The reaction Al-N + H2 → Al-H + H-N of one molecule with one Al-N bond in amorphous AlN (at one 1.9 Å bond picked as typical, with the attacked Al bonded to 4 N, and the leaving N to 4 Al at angles of 112°, 116° and 121° to the bond, with the molecule beside it, before it reacts) was studied in r2SCAN+rVV10 (remark: a learned potential made the glass), where its distance of the departing nitrogen atom from the attacked aluminum atom equals 1.91 Å, its distance from the molecule-derived attacking H to the attacked Al site equals 2.03 Å, its H···H distance (attacking atom of the molecule to transferred atom) equals 0.76 Å and its leaving N–transferred H separation equals 2.60 Å.